At the DFT (r2SCAN) level, the Ti-Zr-Bi compound TiZr$_6$Bi (P3, trigonal) shows a density of states N(E) averaged over approximately E$_F$ ± 0.4 eV of 1.341 states/eV per atom and a ΔE relative to the Pm$\bar{3}$ configuration of -4.952 meV per atom. At the SOGGA level, Zr$_2$STe$_3$ (P$\bar{3}$m1, trigonal) shows a density of states N(E) averaged over approximately E$_F$ ± 0.4 eV of 0.309 states/eV per atom. At the mBEEF level, the Ti-Nb-Mn compound Ti$_3$NbMn$_4$ (C2/m, monoclinic) shows a density of states N(E) averaged over approximately E$_F$ ± 0.4 eV of 1.093 states/eV per atom. At the DFT (r2SCAN) level, Au$_6$InGe (gold indium germanide) (Cmmm, orthorhombic) shows a density of states N(E) averaged over approximately E$_F$ ± 0.4 eV of 0.326 states/eV per atom and a ΔE relative to the I4/mmm configuration of 6.210 meV per atom. At the rev-vdW-DF2 level, TaSn$_2$Pt$_2$Se$_{10}$ (tantalum tin platinum selenide) (C2/m, monoclinic) shows a density of states N(E) averaged over approximately E$_F$ ± 0.4 eV of 0.353 states/eV per atom. At the DFT-PBEsol level, the Cr-Co-Ni compound CrCoNi$_2$ (C222, orthorhombic) (constrained to the CrRhNi$_2$ lattice) shows a density of states N(E) averaged over approximately E$_F$ ± 0.4 eV of 1.443 states/eV per atom, a DOS spin polarization near E$_F$ of -23.22 % and a maximum local spin moment of 1.802 μ_B. At the DFT-PBEsol level, Sc$_2$Fe$_2$CSn$_2$ (C2/m, monoclinic) (FM) shows a density of states N(E) averaged over approximately E$_F$ ± 0.4 eV of 0.746 states/eV per atom, a DOS spin polarization near E$_F$ of -2.93 % and a maximum local spin moment of 0.983 μ_B. According to r2SCAN+SOC, Ir$_2$Rh$_4$Al$_3$Ge$_3$ (iridium rhodium aluminum germanide) (Pmmm, orthorhombic) has a density of states N(E) averaged over approximately E$_F$ ± 0.4 eV of 0.334 states/eV per atom. At the DFT (LDA) level, Ru6Al4SiGe (C2/m) (+1% uniaxial strain along [100], other dimensions held) shows a density of states N(E) averaged over approximately E$_F$ ± 0.4 eV of 0.580 states/eV per atom. At the WC level, Hf$_3$NbC$_2$Si$_2$ (P$\bar{3}$m1, trigonal) (P$\bar{3}$m1-ordered, unlike-pair fraction 17%) shows a density of states N(E) averaged over approximately E$_F$ ± 0.4 eV of 0.407 states/eV per atom. At the optPBE-vdW level, the La-Y-Mn-Rh compound LaYMnRh$_2$ (Pmmm, orthorhombic) shows a density of states N(E) averaged over approximately E$_F$ ± 0.4 eV of 0.847 states/eV per atom, a DOS spin polarization near E$_F$ of -26.63 % and a maximum local spin moment of 3.564 μ_B. According to hybrid DFT (HSE06), PdPt$_3$Si$_4$ (palladium platinum silicide) (P$\bar{1}$, triclinic) (-4.5% [100] uniaxial strain) has a density of states N(E) averaged over approximately E$_F$ ± 0.4 eV of 0.198 states/eV per atom, a strain-induced change in total energy of 22.04 meV per atom and a σ$_{uniaxial}$ (tensile > 0) of -10.71 GPa. According to DFT-PBEsol, Sn$_2$Si$_4$C$_3$Ge$_3$ (Pmm2, orthorhombic) ((010) plane strained biaxially by -2%) has a density of states N(E) averaged over approximately E$_F$ ± 0.4 eV of 0.105 states/eV per atom, a strain-induced change in total energy of 8.137 meV per atom and a mean in-plane normal stress in the tension-positive convention of -3.534 GPa. According to DFT-PBEsol, HfTi$_2$Fe$_3$Ir$_3$Ga$_3$ (Imm2, orthorhombic) has a density of states N(E) averaged over approximately E$_F$ ± 0.4 eV of 0.344 states/eV per atom. According to optPBE-vdW, the Ta-W-Mo-Co compound TaWMo$_2$Co$_{12}$ (P$\bar{6}$m2, hexagonal) ((0001) plane strained biaxially by +2%) has a density of states N(E) averaged over approximately E$_F$ ± 0.4 eV of 0.926 states/eV per atom, a DOS spin polarization near E$_F$ of -7.46 % and a maximum local spin moment of 0.372 μ_B. According to r2SCAN+D3(BJ), TiMo3SSe7 (Cm) has a density of states N(E) averaged over approximately E$_F$ ± 0.4 eV of 0.319 states/eV per atom. At the DFT-PBEsol level, the Au-Ag-Sn compound AuAgSn$_4$ (P4/mmm, tetragonal) shows a density of states N(E) averaged over approximately E$_F$ ± 0.4 eV of 0.500 states/eV per atom and a ΔE relative to Imma of 3.21 meV per atom. According to PBEsol+SOC, CaTaO$_2$ (calcium tantalum oxide) (C2/m, monoclinic) has a density of states N(E) averaged over approximately E$_F$ ± 0.4 eV of 0.274 states/eV per atom. At the DFT (r2SCAN) level, Pd3Au8 (C2/m) shows a density of states N(E) averaged over approximately E$_F$ ± 0.4 eV of 0.281 states/eV per atom. According to DFT-PBEsol, the Ca-Ag-Al-Ga compound CaAg$_5$AlGa (Cmcm, orthorhombic) has a density of states N(E) averaged over approximately E$_F$ ± 0.4 eV of 0.313 states/eV per atom. At the HSE12s level, Fe2CoMn3 (P2/m) (at 8 GPa) shows a density of states N(E) averaged over approximately E$_F$ ± 0.4 eV of 0.329 states/eV per atom and a maximum local spin moment of 3.814 μ_B. At the optPBE-vdW level, the V-Co-Ga compound VCo$_4$Ga$_3$ (Cmcm, orthorhombic) (pressure: 2.5 GPa) shows a density of states N(E) averaged over approximately E$_F$ ± 0.4 eV of 0.743 states/eV per atom, a DOS spin polarization near E$_F$ of 29.21 % and a maximum local spin moment of 0.523 μ_B. According to DFT (r2SCAN), Zr$_3$CoSi$_3$ (zirconium cobalt silicide) (C2/m, monoclinic) has a density of states N(E) averaged over approximately E$_F$ ± 0.4 eV of 0.513 states/eV per atom. According to optB86b-vdW, the Ni-Cu-Sn compound Ni$_2$Cu$_7$Sn$_3$ (Imm2, orthorhombic) has a density of states N(E) averaged over approximately E$_F$ ± 0.4 eV of 0.360 states/eV per atom. According to optB88-vdW, the Hf-Ti-Ir-Zn compound HfTiIr$_4$Zn$_2$ (I$\bar{4}$m2, tetragonal) has a density of states N(E) averaged over approximately E$_F$ ± 0.4 eV of 0.427 states/eV per atom. At the hybrid DFT (HSE06) level, the Y-Ru-Ni compound Y$_4$RuNi$_3$ (I4/mmm, tetragonal) (I4/mmm-ordered, unlike-pair fraction 50%) shows a density of states N(E) averaged over approximately E$_F$ ± 0.4 eV of 0.481 states/eV per atom. At the revTPSS level, Nb$_{10}$Si$_6$C (P$\bar{3}$1m, trigonal) shows a density of states N(E) averaged over approximately E$_F$ ± 0.4 eV of 0.473 states/eV per atom. At the DFT-PBEsol level, the Au-In-Sn compound Au$_{12}$In$_3$Sn (P4/mmm, tetragonal) shows a density of states N(E) averaged over approximately E$_F$ ± 0.4 eV of 0.344 states/eV per atom. According to AM05, the Pd-Ag-Cu-Sn compound PdAg$_2$Cu$_3$Sn$_6$ (P3m1, trigonal) has a density of states N(E) averaged over approximately E$_F$ ± 0.4 eV of 0.356 states/eV per atom. According to rev-vdW-DF2, TiMo2TaSe8 (P-6m2) (on the lattice of TiMo2TaS8) has a density of states N(E) averaged over approximately E$_F$ ± 0.4 eV of 0.370 states/eV per atom. According to HSEsol, NbW$_3$S$_4$Se$_4$ (Imm2, orthorhombic) (+2% [001] uniaxial strain) has a density of states N(E) averaged over approximately E$_F$ ± 0.4 eV of 0.228 states/eV per atom. At the DFT (LDA) level, Co$_6$ZrSi$_4$ (cobalt zirconium silicide) (P$\bar{6}$m2, hexagonal) shows a density of states N(E) averaged over approximately E$_F$ ± 0.4 eV of 0.647 states/eV per atom.